Compound & Symmetry & Case & Functional & Result \\
\hline
InTaS2Se2 & Pm & under biaxial strain of +1% in the (100) plane, other dimensions fixed & PBE+D3(BJ) & mean distance to the nearest neighbour 2.527 Å; shortest distance from Ta to its first shell of neighbours 2.400 Å; longest distance from Ta to its first shell of neighbours 2.693 Å \\
Pd & Fm-3m & +1% uniaxial strain along [111], other dimensions held & GGA-PBEsol & mean distance to the nearest neighbour 2.741 Å; shortest distance from Pd to its first shell of neighbours 2.741 Å; longest distance from Pd to its first shell of neighbours 2.760 Å \\
ordered In0.5Ga0.5P0.75As0.25 & Cm & fixed In2Ga2P3Sb cell & GGA-PBEsol & mean distance to the nearest neighbour 2.465 Å; mean distance from the As site to its 4 nearest neighbours 2.562 Å \\
HfTaSi & Pnma & on the lattice of HfMoSi & GGA-PBEsol & mean distance to the nearest neighbour 2.576 Å; mean distance from the Ta site to its 6 nearest neighbours 2.618 Å \\